[hybrid DFT (HSE06)] chalcopyrite GaInSb₂: cell parameter a = 6.351 angstrom, cell length c = 12.63 angstrom, calculated density = 5.580 g/cc, avg. NN distance rNN = 2.708 angstrom, shortest interatomic distance = 2.668 angstrom
[DFT (r2SCAN)] tetragonal InPd₁₂Zr₃ (space group P4/mmm, no. 123), Cd replacing Pd (site 3 of 5), substitution level 1/24: cell parameter a = 4.038 angstrom, cell length c = 15.83 angstrom, avg. dopant–NN distance (12 neighbors) = 2.830 angstrom, ΔV/V (per-atom volumes) = 0.989 %
[hybrid DFT (HSE06)] trigonal Al₃As₄In (space group P3m1, no. 156): cell parameter a = 4.078 angstrom, cell length c = 13.42 angstrom, calculated density = 4.255 g/cc, avg. NN distance rNN = 2.479 angstrom, shortest interatomic distance = 2.452 angstrom
[r2SCAN+D3(BJ)] hexagonal Mo₃NbS₄Se₄ (space group P6̄m2, no. 187), Sb replacing Mo (next to 3 S and 3 Se), with 8.33% antimony: cell parameter a = 3.312 angstrom, cell length c = 25.06 angstrom, avg. dopant–NN distance (6 neighbors) = 2.595 angstrom, ΔV/V (per-atom volumes) = 1.970 %
[hybrid DFT (HSE06)] monoclinic BaCd₂Rb₂Se₄ (space group C2/m, no. 12): cell parameter a = 17.39 angstrom, unit-cell parameter b = 4.490 angstrom, cell length c = 8.617 angstrom, calculated density = 4.528 g/cc, avg. NN distance rNN = 2.922 angstrom, lattice parameter β (conventional cell) = 112.3 °
[DFT (r2SCAN)] rhombohedral MgS₃Te₂Zn₄ (space group R3m, no. 160), B replacing Zn (site 4 of 4), with 6.25% boron: cell parameter a = 4.099 angstrom, cell length c = 49.40 angstrom, avg. dopant–NN distance (4 neighbors) = 1.978 angstrom, ΔV/V (per-atom volumes) = 0.749 %
[DFT (r2SCAN)] monoclinic Hf₅N₂Zr₂ (space group C2/m, no. 12), C replacing N, substitution level 1/8: cell parameter a = 10.26 angstrom, unit-cell parameter b = 4.459 angstrom, cell length c = 7.261 angstrom, avg. dopant–NN distance (6 neighbors) = 2.264 angstrom, ΔV/V (per-atom volumes) = 0.505 %
[DFT (r2SCAN)] Ti2MoSi2 (space group P4/mbm): cell parameter a = 6.513 angstrom, cell length c = 3.476 angstrom
[DFT (r2SCAN)] purple plague (AuAl2) (space group Fm-3m), Sb substituting for Al, 1 in 16: cell parameter a = 6.049 angstrom, avg. dopant–NN distance (4 neighbors) = 2.715 angstrom, ΔV/V (per-atom volumes) = 2.170 %
[DFT-PBEsol] BaVS3, (110) film, about 11 Å thick: cell parameter a = 5.494 angstrom, unit-cell parameter b = 6.620 angstrom, avg. NN distance rNN = 2.424 angstrom, thickness t measured between outermost atomic centres = 9.640 angstrom
[DFT-PBEsol] tetragonal Co₃Ga₄Mn (space group P4/mmm, no. 123): cell parameter a = 2.789 angstrom, cell length c = 12.10 angstrom
[DFT (r2SCAN)] Ru2CoNi2Al5 (space group P4/mmm): cell parameter a = 2.948 angstrom, cell length c = 14.21 angstrom
[DFT (r2SCAN)] hexagonal magnesium boron nitride, Pd replacing B, substitution level 1/8: cell parameter a = 3.548 angstrom, cell length c = 16.14 angstrom, avg. dopant–NN distance (2 neighbors) = 1.865 angstrom, ΔV/V (per-atom volumes) = 1.591 %
[DFT (r2SCAN)] tetragonal Al₂GaInSb₄ (space group P4̄2m, no. 111), Sn replacing In, substitution level 1/6: cell parameter a = 7.848 angstrom, cell length c = 3.180 angstrom, avg. dopant–NN distance (6 neighbors) = 3.064 angstrom, ΔV/V (per-atom volumes) = 0.236 %
[DFT (r2SCAN)] monoclinic Rb₂Se₅V (space group C2, no. 5) (remark: not the ground state): cell parameter a = 15.33 angstrom, unit-cell parameter b = 7.016 angstrom, cell length c = 5.182 angstrom, calculated density = 3.844 g/cc, avg. NN distance rNN = 2.635 angstrom, lattice parameter β (conventional cell) = 107.0 °
[DFT (r2SCAN)] monoclinic C₂GeSi₃ (space group P2, no. 3), Sn replacing Ge, substitution level 1/4: cell parameter a = 4.742 angstrom, unit-cell parameter b = 4.816 angstrom, cell length c = 7.533 angstrom, avg. dopant–NN distance (4 neighbors) = 2.409 angstrom, ΔV/V (per-atom volumes) = 2.047 %
[r2SCAN+D3(BJ)] rhombohedral S₈TaZr₃ (space group R3̄m, no. 166): cell parameter a = 7.180 angstrom, cell length c = 17.83 angstrom
[DFT (r2SCAN)] Ba4SrAu (space group P21/m), Ga substituting for Au, 1 in 4: cell parameter a = 7.224 angstrom, unit-cell parameter b = 8.696 angstrom, cell length c = 10.55 angstrom, avg. dopant–NN distance (6 neighbors) = 3.380 angstrom
[DFT (r2SCAN)] MgScRhZn (space group F-43m), Cu substituting for Rh, 1 in 8: cell parameter a = 6.423 angstrom, avg. dopant–NN distance (8 neighbors) = 2.790 angstrom, ΔV/V (per-atom volumes) = 0.103 %
[DFT (r2SCAN)] AgCuHgGeTe4 (space group I-4), Ga substituting for Hg, 1 in 5: cell parameter a = 6.306 angstrom, cell length c = 12.20 angstrom, avg. dopant–NN distance (4 neighbors) = 2.709 angstrom, ΔV/V (per-atom volumes) = -0.407 %
[hybrid DFT (HSE06)] beta-TaNO (space group P21/c), P substituting for N, 1 in 16: cell parameter a = 5.003 angstrom, unit-cell parameter b = 5.061 angstrom, cell length c = 5.215 angstrom, avg. dopant–NN distance (4 neighbors) = 2.365 angstrom, ΔV/V (per-atom volumes) = 2.293 %
[DFT (r2SCAN)] Mo2SSe3, Te substituting for Se (site 2 of 3) in a sheet, 1 in 18: cell parameter a = 3.293 angstrom, unit-cell parameter b = 5.701 angstrom, thickness t measured between outermost atomic centres = 3.590 angstrom, avg. dopant–NN distance (3 neighbors) = 2.708 angstrom, per-atom area change ΔA/A0 = 0.552 %
[DFT (r2SCAN)] χ-Co₃W, Ag replacing W, substitution level 1/6: cell parameter a = 5.078 angstrom, cell length c = 4.136 angstrom, avg. dopant–NN distance (12 neighbors) = 2.569 angstrom, ΔV/V (per-atom volumes) = 1.586 %
[rVV10] paraguanajuatite (bismuth selenide), Lu replacing Bi, substitution level 1/14: cell parameter a = 4.219 angstrom, cell length c = 29.13 angstrom, avg. dopant–NN distance (6 neighbors) = 2.873 angstrom, ΔV/V (per-atom volumes) = -0.584 %